| Compound | System | Method | Remark | Result |
|---|---|---|---|---|
| Mo(CH3)Cp2Cl adsorbed on Mo(110) | - | RPBE//rev-vdW-DF2 | the same calculation in rev-vdW-DF2 missed its lab check; some starts fell apart, so it may be short-lived | formation energy taking Mo(s), CH₄(g), HCl(g) and H₂(g) as the reference states 11.49 eV |
| polar o-phase of Hf₀.₅Zr₀.₅O₂ (Pca2_1) with Sn substituting 6.25% of the cations and 1.56% of the O sites left vacant without charge compensation | stress-free cell, one SQS of composition Hf₁₅Zr₁₅Sn₂O₆₃, uniform +P to -P reversal, polar ↔ spacer layers | DFT-PBEsol | not checked against measurements; another path to the same state is lower | polarization switching barrier 85.1 meV per formula unit |
| S in place of one Si atom 4.2 Å below the Si-terminated TaSi2(10-12) surface | - | r2SCAN+rVV10 on rescaled rev-vdW-DF2 geometries | the same calculation in rev-vdW-DF2 missed its lab check on pure metals | E_f(S_Si) referenced to H₂S(g) − H₂(g) and solid Si 0.77 eV |
| hydroxylated MgO(111), with 13.1 bridging OH per nm², after replacing 9.8 OH per nm² by Cl | 0.92 nm² cell | RPBE//r2SCAN+rVV10 | a rebuilt layer, which a real surface needn't reach; this coverage is unstable against its neighbours, or a lower structure was missed | surface-modification-induced change in vacuum level relative to the electrostatic potential at the slab center 4.11 eV |